First-principles data

Al$_6$Cu$_6$Sr (space group #71) by r²SCAN → mean Sr Bader volume 16.6 Å^3, mean Cu Bader volume 16.7 Å^3, mean Al Bader volume 12.7 Å^3
GaPt$_4$Sc$_2$Si$_3$ (space group #115) by r²SCAN → mean Sc Bader volume 11.4 Å^3, mean Pt Bader volume 23.3 Å^3, mean Ga Bader volume 12.4 Å^3, mean Si Bader volume 11.9 Å^3
Sn$_4$Rh$_3$MnLa$_2$ (space group #115) by r²SCAN → mean La Bader volume 23.0 Å^3, mean Mn Bader volume 16.0 Å^3, mean Rh Bader volume 23.3 Å^3, mean Sn Bader volume 22.8 Å^3
Rh$_5$Mn$_2$SiB$_2$ (space group #127) by r²SCAN → mean Mn Bader volume 10.6 Å^3, mean Rh Bader volume 15.4 Å^3, mean Si Bader volume 10.3 Å^3, mean B Bader volume 6.9 Å^3